Calculated properties

[r2SCAN] Cu (copper) (Fm-3m, cubic), Mn_Cu–Ru_Cu defect pair, 108-site supercell, 3.57 Å apart, on lattice sites 3.57 Å apart, sharing 4 host neighbours: minimum Ru-Cu distance = 2.56 angstrom, off-centre shift of ruthenium relative to its lattice site = 0.00 angstrom